Relaxed structures from a DFT study of Ga on Zn's site at the intrinsic stacking fault on (111) in ZnS (F-43m)

They can include metastable forms and reference structures, such as a clean host or a free molecule. Learned potentials proposed many of the starting structures, and made any amorphous part.

A guest at one site (GaS96Zn95, charge +1), relaxed in r2SCAN:
192
Lattice="11.4345 -6.6017 0 0 13.2034 0 0 0 24.9151" pbc="T T T"
Zn 9.519 -3.295 0.008
Zn 3.851 -0.022 0.001
Zn 7.632 -0.002 0.004
Zn 11.432 0.009 0.004
Zn 1.906 3.346 0.001
Zn 5.729 3.307 0.008
Zn 9.523 3.294 0.004
Zn 3.815 6.611 0.004
Zn 7.615 6.6 0.004
Zn 11.396 6.579 0.001
Zn 1.906 9.89 0.008
Zn 5.724 9.896 0.004
S 5.715 -3.301 2.326
S 9.526 -3.299 2.328
S 0.008 0.004 2.314
S 3.805 0.004 2.314
S 7.622 0.002 2.326
S 1.906 3.292 2.314
S 5.721 3.303 2.328
S 9.532 3.301 2.326
S 0 6.599 2.326
S 3.813 6.599 2.326
S 7.625 6.604 2.326
S 1.906 9.899 2.328
Zn 7.62 -4.4 3.114
Zn 11.43 -4.398 3.111
Zn 5.716 -1.099 3.107
Zn 9.527 -1.098 3.114
Zn 3.817 2.203 3.111
Zn 7.627 2.202 3.114
Zn 1.906 5.5 3.108
Zn 5.72 5.504 3.114
Zn 9.531 5.502 3.107
Zn 0 8.799 3.114
Zn 3.813 8.799 3.114
Zn 1.906 12.097 3.111
S 7.623 -4.4 5.439
S 1.906 -1.1 5.435
S 5.715 -1.098 5.433
S 9.528 -1.1 5.439
S 0.001 2.2 5.435
S 3.812 2.2 5.435
S 7.624 2.201 5.439
S 1.906 5.498 5.433
S 5.719 5.502 5.439
S 9.532 5.503 5.433
S 0.001 8.801 5.439
S 3.812 8.801 5.439
Zn 9.529 -5.501 6.218
Zn 3.812 -2.201 6.218
Zn 7.621 -2.199 6.218
Zn 1.906 1.1 6.218
Zn 5.718 1.101 6.218
Zn 9.529 1.1 6.221
Zn 0 4.401 6.218
Zn 3.813 4.401 6.218
Zn 7.626 4.403 6.217
Zn 1.906 7.699 6.218
Zn 5.718 7.702 6.221
Zn 0.001 11.002 6.218
S 9.53 -5.501 8.548
S 3.812 -2.2 8.548
S 7.622 -2.2 8.548
S 1.906 1.1 8.548
S 5.717 1.1 8.548
S 0.001 4.401 8.548
S 3.812 4.401 8.548
S 7.625 4.402 8.548
S 1.906 7.701 8.548
S 0.001 11.003 8.548
S 9.529 1.1 8.551
S 5.718 7.702 8.551
Zn 5.718 -3.3 9.33
Zn 9.529 -3.3 9.328
Zn 0.001 0 9.329
Zn 3.812 0 9.329
Zn 7.623 0 9.33
Zn 1.906 3.301 9.329
Zn 5.719 3.301 9.328
Zn 9.53 3.301 9.33
Zn 0.001 6.601 9.33
Zn 3.812 6.601 9.33
Zn 7.624 6.602 9.33
Zn 1.906 9.902 9.328
S 5.718 -3.3 11.669
S 9.529 -3.301 11.668
S 0 0 11.669
S 3.812 0 11.67
S 7.623 -0.001 11.669
S 1.906 3.301 11.669
S 5.718 3.301 11.668
S 9.529 3.302 11.669
S 0.001 6.602 11.669
S 3.811 6.602 11.669
S 7.624 6.601 11.669
S 1.906 9.903 11.668
Zn 9.529 -5.501 12.445
Zn 3.812 -2.201 12.445
Zn 7.625 -2.201 12.446
Zn 1.906 1.1 12.443
Zn 5.718 1.101 12.445
Zn 9.529 1.1 12.443
Zn 0 4.401 12.445
Zn 3.813 4.401 12.445
Zn 7.622 4.4 12.446
Zn 1.906 7.703 12.446
Zn 5.718 7.702 12.443
Zn 0.001 11.002 12.445
S 9.527 -5.501 14.79
S 3.813 -2.202 14.79
S 7.627 -2.203 14.792
S 1.906 1.1 14.79
S 5.72 1.1 14.79
S 9.529 1.1 14.787
S -0.001 4.403 14.79
S 3.813 4.403 14.79
S 7.62 4.399 14.792
S 1.906 7.706 14.792
S 5.718 7.702 14.787
S 0 11.001 14.79
Zn 3.814 -0.001 15.546
Zn 1.906 3.304 15.546
Zn 11.433 6.6 15.546
Zn 5.72 -3.303 15.555
Zn 9.532 -3.302 15.56
Zn 7.626 -0.001 15.555
Zn 5.715 3.299 15.561
Zn 9.527 3.299 15.555
Zn 0 6.605 15.555
Zn 3.812 6.605 15.555
Zn 7.621 6.6 15.555
Zn 1.906 9.905 15.561
S 5.723 -3.304 17.899
S 9.536 -3.305 17.912
S 3.819 -0.004 17.898
S 7.628 -0.003 17.899
S 1.906 3.309 17.898
S 5.711 3.297 17.912
S 9.524 3.298 17.899
S 0.001 6.608 17.899
S 3.812 6.608 17.899
S 7.619 6.599 17.899
S 11.428 6.598 17.898
S 1.906 9.91 17.912
Zn 1.906 -1.089 18.631
Zn 0.01 2.195 18.63
Zn 3.802 2.195 18.631
Zn 5.731 -1.108 18.664
Zn 9.535 -1.097 18.669
Zn 7.623 2.194 18.669
Zn 11.43 2.204 18.669
Zn 1.906 5.517 18.663
Zn 5.712 5.504 18.669
Zn 9.516 5.494 18.663
Zn 3.817 8.806 18.669
Zn 7.624 8.796 18.669
S 7.633 -4.404 21.011
S 1.906 -1.068 21.025
S 5.725 -1.105 21.006
S 9.537 -1.107 21.011
S 0.029 2.184 21.025
S 3.784 2.184 21.025
S 7.614 2.197 21.011
S 1.906 5.51 21.006
S 5.71 5.494 21.011
S 9.521 5.497 21.006
S 0.003 8.812 21.011
S 3.81 8.812 21.011
Zn 3.851 -2.212 21.813
Zn 7.633 -2.206 21.799
Ga 1.906 1.1 21.794
Zn 5.747 1.072 21.813
Zn 9.529 1.1 21.793
Zn 0.011 4.441 21.813
Zn 3.802 4.442 21.813
Zn 7.614 4.395 21.799
Zn 11.395 4.39 21.813
Zn 1.906 7.713 21.799
Zn 5.718 7.702 21.793
Zn 9.499 7.673 21.813
S 9.525 -5.496 24.13
S 7.621 -2.199 24.126
S 11.428 -2.199 24.13
S 1.906 1.1 24.092
S 5.722 1.105 24.13
S 9.529 1.1 24.123
S 3.819 4.402 24.13
S 7.626 4.403 24.126
S 1.906 7.699 24.126
S 5.718 7.702 24.123
S 0.003 10.996 24.13
S 3.81 10.996 24.13

A guest at one site (GaS96Zn95, charge +1), relaxed in r2SCAN:
192
Lattice="11.4345 -6.6017 0 0 13.2034 0 0 0 24.9151" pbc="T T T"
Zn 9.539 -3.26 0.01
Zn 3.841 -0.028 0.01
Zn 1.896 3.342 0.01
Zn 9.489 3.29 0.01
Zn 7.594 6.574 0.01
Zn 1.945 9.892 0.01
S 5.714 -3.299 2.323
S 9.522 -3.298 2.327
S 0 0.001 2.289
S 3.816 0.006 2.327
S 7.623 0.001 2.32
S 1.912 3.303 2.327
S 5.72 3.303 2.324
S 9.531 3.295 2.327
S 0 6.599 2.324
S 3.811 6.603 2.32
S 7.618 6.608 2.327
S 1.904 9.897 2.327
Zn 7.612 -4.394 3.12
Zn 1.944 -1.122 3.113
Zn 5.726 -1.102 3.116
Zn 9.526 -1.09 3.116
Zn 0 2.247 3.114
Zn 3.822 2.207 3.12
Zn 7.616 2.195 3.116
Zn 1.908 5.511 3.116
Zn 5.708 5.5 3.116
Zn 9.489 5.48 3.114
Zn 0 8.791 3.12
Zn 3.818 8.797 3.116
S 7.62 -4.399 5.44
S 1.898 -1.095 5.427
S 5.716 -1.098 5.438
S 9.528 -1.102 5.438
S 0 2.193 5.427
S 3.814 2.203 5.44
S 7.625 2.202 5.438
S 1.907 5.5 5.438
S 5.719 5.504 5.438
S 9.536 5.506 5.427
S 0 8.8 5.44
S 3.809 8.803 5.438
Zn 9.523 -5.498 6.223
Zn 3.81 -2.199 6.22
Zn 7.621 -2.198 6.226
Zn 1.911 1.104 6.223
Zn 5.72 1.102 6.226
Zn 9.528 1.098 6.226
Zn 0 4.4 6.22
Zn 3.814 4.404 6.226
Zn 7.624 4.403 6.22
Zn 1.906 7.7 6.226
Zn 5.714 7.704 6.226
Zn 0 10.998 6.223
S 9.529 -5.501 8.547
S 3.808 -2.198 8.546
S 1.905 1.101 8.547
S 0 4.398 8.546
S 7.626 4.404 8.546
S 0 11.004 8.547
S 7.622 -2.2 8.551
S 5.718 1.102 8.551
S 9.529 1.1 8.551
S 3.812 4.402 8.551
S 1.905 7.702 8.551
S 5.716 7.704 8.551
Zn 5.715 -3.299 9.334
Zn 9.528 -3.3 9.335
Zn 0 0.001 9.335
Zn 3.812 0.001 9.335
Zn 7.623 0.001 9.337
Zn 1.906 3.302 9.335
Zn 5.72 3.303 9.334
Zn 9.529 3.301 9.335
Zn 0 6.599 9.334
Zn 3.811 6.602 9.337
Zn 7.623 6.603 9.335
Zn 1.905 9.903 9.335
S 5.716 -3.299 11.669
S 9.529 -3.3 11.669
S 0 0.001 11.669
S 3.811 0.001 11.669
S 7.623 0.001 11.671
S 1.905 3.301 11.669
S 5.718 3.302 11.669
S 9.529 3.302 11.669
S 0 6.601 11.669
S 3.811 6.602 11.671
S 7.623 6.602 11.669
S 1.906 9.904 11.669
Zn 9.529 -5.501 12.452
Zn 3.811 -2.2 12.453
Zn 7.623 -2.2 12.451
Zn 1.906 1.101 12.452
Zn 5.717 1.102 12.451
Zn 9.529 1.101 12.451
Zn 0 4.402 12.453
Zn 3.812 4.401 12.451
Zn 7.623 4.402 12.453
Zn 1.905 7.703 12.451
Zn 5.717 7.703 12.451
Zn 0 11.004 12.452
S 9.529 -5.501 14.791
S 3.812 -2.2 14.792
S 7.623 -2.2 14.79
S 1.906 1.101 14.791
S 5.717 1.101 14.79
S 9.529 1.101 14.79
S 0 4.403 14.792
S 3.811 4.402 14.79
S 7.622 4.402 14.792
S 1.905 7.703 14.79
S 5.718 7.703 14.79
S 0 11.004 14.791
Zn 5.719 -3.301 15.563
Zn 9.528 -3.3 15.561
Zn 0 0.001 15.56
Zn 3.812 0.001 15.561
Zn 7.623 0.001 15.559
Zn 1.906 3.302 15.561
Zn 5.716 3.301 15.563
Zn 9.529 3.301 15.561
Zn 0 6.604 15.563
Zn 3.811 6.603 15.559
Zn 7.622 6.603 15.561
Zn 1.906 9.903 15.561
S 5.721 -3.302 17.904
S 9.528 -3.299 17.903
S 0 0.001 17.903
S 3.813 0.001 17.903
S 7.623 0.001 17.899
S 1.907 3.303 17.903
S 5.714 3.3 17.904
S 9.528 3.3 17.903
S 0 6.607 17.904
S 3.811 6.602 17.899
S 7.621 6.603 17.903
S 1.907 9.902 17.903
Zn 7.625 -4.402 18.672
Zn 1.908 -1.101 18.658
Zn 5.72 -1.101 18.667
Zn 9.528 -1.096 18.667
Zn 0 2.204 18.658
Zn 3.809 2.2 18.672
Zn 7.62 2.2 18.667
Zn 1.906 5.505 18.667
Zn 5.714 5.501 18.667
Zn 9.526 5.501 18.658
Zn 0 8.806 18.672
Zn 3.814 8.801 18.667
S 7.629 -4.404 21.024
S 1.913 -1.104 21.01
S 5.722 -1.102 21.011
S 9.529 -1.094 21.011
S 0 2.21 21.01
S 3.805 2.198 21.024
S 7.618 2.198 21.011
S 1.906 5.508 21.011
S 5.712 5.499 21.011
S 9.522 5.498 21.01
S 0 8.811 21.024
S 3.817 8.8 21.011
Zn 9.538 -5.506 21.742
Zn 1.896 1.095 21.743
Zn 0 11.015 21.743
Zn 3.825 -2.207 21.776
Zn 7.629 -2.197 21.781
Zn 5.717 1.095 21.782
Zn 9.523 1.105 21.782
Zn 0 4.417 21.775
Zn 3.806 4.405 21.781
Zn 7.61 4.394 21.776
Zn 1.911 7.707 21.782
Zn 5.718 7.696 21.782
S 9.557 -5.517 24.137
S 3.819 -2.204 24.119
S 7.631 -2.207 24.123
S 1.877 1.085 24.138
S 5.708 1.098 24.123
S 9.531 1.111 24.123
S 0 4.411 24.119
S 3.804 4.395 24.123
S 7.615 4.397 24.119
S 1.904 7.713 24.123
S 5.727 7.7 24.123
S 0 11.036 24.138
Zn 5.727 -3.306 24.912
Ga 0 0.001 24.907
Zn 7.623 0.001 24.906
Zn 5.707 3.296 24.912
Zn 0 6.614 24.912
Zn 3.812 6.603 24.906
